With DD-r²SCAN, we obtain for C on As's site next to Sn on Ga's site in zinc-blende GaAs [F-43m] (in its lowest form at each charge) a lowest eigenvalue of the elastic dipole tensor in charge state 0 (positive for lattice expansion) of -7.9 eV, an intermediate principal elastic dipole component, charge 0 (sign convention: positive = expansive) of -7.9 eV and a largest principal value of the elastic dipole tensor in charge state 0 (positive for lattice expansion) of -7.0 eV. With rev-vdW-DF2, we obtain for the reaction Mo((CH3)3CN)2Cl2* → Mo((CH3)3CN)2Cl* + Cl* on Mo(110) precovered with 6.8 Cl per nm² (slab cell with a surface area of 1.75 nm²) (remark: this method missed its lab check on clean surfaces' barriers; an earlier saddle may be higher) a saddle-point energy with respect to the gaseous reactant of -1.67 eV.